First-principles data

## GeLuPd [Imm2, orthorhombic], at the r2SCAN equilibrium geometry, lattice constants ordered a < c < b
r2SCAN + Boltzmann transport with a constant mean free path results
remark: this method missed its lab check; so anisotropic that a polycrystal's value can lie far from the mean
low-field Hall coefficient R0 for H ∥ a at T = 295 K: 1.95 ×10⁻¹⁰ m³/C
low-field ordinary Hall constant at 295 K for a field applied along the b direction (positive if hole-like): 6.21 ×10⁻¹⁰ m³/C
low-field ordinary Hall coefficient RH at 295 K for B ∥ c: 4.75 ×10⁻¹⁰ m³/C
ordinary Hall coefficient R0 in the weak-field limit at 295 K, averaged over directions (negative for electron-like carriers): 4.30 ×10⁻¹⁰ m³/C

## initially clean amorphous InGaZnO4 with 6.0 O atoms per nm² each replaced by 2 Cl, removal of one surface atom as InCl3(g), surface unit cell of 1.16 nm²
rev-vdW-DF2//r2SCAN+rVV10 results
remark: not checked against measurements; a rebuilt layer, which a real surface needn't reach; an upper bound; one patch of a glass that a learned potential made
E_rem, lowest value among the sites found, any ligands sourced from the surface: 0.77 eV

## OH-terminated m-ZrO2(-111) (4.5 bridging OH nm⁻²), surface O atom (bonded to H and Zr; accepting an H bond from O; 0.3 Å above the adsorbate-free surface's top heavy atom) beside intact adsorbed H2O, coverage = 0.75/nm2
r2SCAN ΔSCF on r2SCAN+rVV10 geometries results
remark: its lab check passed, but had no case like this; a bond of the surface opens
EB(O 1s) (adsorbate-free surface E_vac = 0, calibrated to one experimental line): 535.93 eV
ΔEB(O 1s) relative to the substrate line: 1.27 eV
O 1s XPS shift due to initial-state effects, measured from the substrate's own peak: 0.08 eV
O 1s core-level shift from the substrate line (final-state part only): 1.19 eV

## wurtzite-type GaN with magnesium substituted on 16.7% and zirconium on 16.7% of the cation sites, (0001) film, -2% biaxial strain, Ga32Mg8Zr8N48 SQS cell, homogeneous polarization switching via the h-BN-like structure
DFT-r2SCAN results
remark: the same calculation in r2SCAN+rVV10 missed its lab check; real films switch at far lower fields
forward intrinsic coercive field (maximum-slope estimate from the switching path): 34.7 MV/cm
ideal coercive field from the steepest point of the switching energy profile, backward: 34.8 MV/cm

## TiN [Fm-3m], free-standing 1.06 nm thick (100) film, 5 atomic layers, with 5.6 O atoms/nm² adsorbed in an ordered layer on the top face, 300 K, current along [001]
PBEsol on rescaled r2SCAN geometries results
remark: not checked against measurements; partly reconstructed from the ideal cut
ballistic conductance per unit width for a Fermi level shift of -0.2 eV: 11.1 G₀/nm
ballistic conductance per unit width for a Fermi level shift of -0.1 eV: 11.3 G₀/nm
ballistic conductance per unit width for a Fermi level shift of +0.1 eV: 12.6 G₀/nm
ballistic conductance per unit width for a Fermi level shift of +0.2 eV: 13.8 G₀/nm

## amorphous In-Zn oxide (In:Zn = 1:1), O atom (bonded to 2 In and 2 Zn; 3.01 Å from the defect) at interstitial H (charge -1; as H on metal; nearest metals In at 1.8 Å, Zn at 2.6 Å, In at 3.1 Å, Zn at 3.1 Å and Zn at 3.1 Å)
DFT-r2SCAN results
remark: not checked against measurements; a learned potential made the glass; usually not the lowest form at this charge; without the cell's charged background, about 0.2 eV higher per unit of positive charge; with the core hole its sign may differ
O 1s BE shift (initial state only) vs. mean O BE of the defect-free film: 0.14 eV
initial-state O 1s core-level binding energy shift relative to the same atom in the defect-free structure: -0.30 eV

## V_N–F complex near the SiO2/polar GaN interface, d = 3.9 Å into GaN, interface 1: Ga-polar GaN(0001)/SiO2
DFT-HSE06 results
remark: one site in one model; shallow levels aren't counted
thermodynamically stable charge state for EF at the GaN valence band maximum: 2 e
lowest-energy charge state with the Fermi level at the GaN CBM: 0.00 e

## the transition state of the gas-phase protolysis Nb((CH3)3CN)(N(CH3)2)3 + H2O2 → Nb((CH3)3CN)(N(CH3)2)2(OOH) + HN(CH3)2, singlet path
ωB97X-D3(BJ) results
magnitude of the imaginary wavenumber: 510 cm⁻¹
q_Hirshfeld (first reactant fragment): 0.17 e

## CH3CHI on CH2CHCHCH2-precovered Ru(0001) (2.0 CH2CHCHCH2/nm²), 1.02 nm² surface supercell
rev-vdW-DF2 results
remark: an adsorbed state may be short-lived
shortest interfacial H–Ru bond, adsorbate H to surface Ru: 2.00 Å
shortest interfacial I–Ru bond, adsorbate I to surface Ru: 2.70 Å
r_max(C–H), adsorbate-internal bonds: 1.21 Å
carbon–carbon bond length in the adsorbate: 1.44 Å
C–I bond distance in the adsorbate: 2.15 Å

## hydroxylated α-cristobalite SiO2(101) (single silanols, 4.9 OH/nm²), band of the rock of CH3 bonded to C (the 3rd highest in wavenumber of 5 such; one mode per cell) at the reacting site after the step O-HfCl3* + tBuOH → O-HfCl2(OtBu)* + HCl (earlier: HfCl4 binds at O-H and loses Cl as HCl), 1.6 nm² supercell
DFT-PBEsol results
remark: not checked against measurements; the product may have lower forms; rough, from few k-points
total in-plane IR intensity per cell (both components added): 2.0 km/mol

## cubic InP [F-43m, cubic], Ni replacing In, defect conc. 1E20/cm3, q = -1, 2 unpaired e⁻, excl. free-carrier scattering
r2SCAN + T-matrix and Boltzmann transport results
remark: this method missed its lab check on dopants that give free carriers; the defect's scattering is probably a little low; leaves out scattering by the defect's spin or reorientation
phonon thermal conductivity at 300 K with defect-induced force-constant changes but no mass difference: 19.5 W m-1 K-1

## gaseous Sc(NH2)(OEt)2, name: amidodiethoxoscandium
binary-encounter-Bethe (BEB) theory on Hartree-Fock orbitals with an ωB97M-V threshold results
remark: not checked against measurements
peak electron-impact total ionization cross section (TICS): 19.7 Å²
electron energy E_max at peak ionization cross section: 81 eV

## H interstitial close to the Si(001)/Al2O3 interface, 0.8 Å into the Si from interface 1, the upper (001) face of Si against Al2O3, bonded to 1 O at charge +1, bonded to 1 Si at charge -1
TASK results
remark: one site in one model; shallow levels aren't counted; its depth differs with its charge
stable charge state throughout the Si band gap: 1 e

## Mo(110), with half a layer of O in threefold hollows (2×1), N atom (in C9H24HfN3; bonded to 2 C and Hf, and to Mo of the surface) of reacted Hf(NEtMe)4 (split into C9H24HfN3 (on Mo and O) and C3H8N (on Mo)), coverage 0.55 per nm²
r2SCAN ΔSCF on r2SCAN+rVV10 geometries results
remark: its lab check passed, but had no case like this; other products may be lower
N 1s core-level binding energy relative to EF (calibrated against one experimental peak): 398.07 eV

## bare GaAs (110) substrate, surface As atom (bonded to 3 Ga, and to Si of the adsorbate; 0.3 Å below the adsorbate-free surface's top heavy atom) beside the adsorbed product of the step SiH3(NiPr2) → SiH3* + NiPr2*, coverage = 0.74/nm2
HSE06 ΔSCF on r2SCAN+rVV10 geometries results
remark: its lab check passed, but had no case like this; its calibration, in a metal, may not carry over; the product may have lower forms
EB(As 3d5/2) (adsorbate-free surface E_vac = 0, calibrated to one experimental line): 46.07 eV

## ZrSiO4 [I41/amd], vacancy of Si, net spin 2 μB at charge 0 and 1 μB at charge -1
DFT-r2SCAN results
remark: the same atoms are lower as another defect; such values missed their lab check
photoluminescence linewidth at 0 K for recombination of a conduction-band electron with the defect in charge state 0: 0.63 eV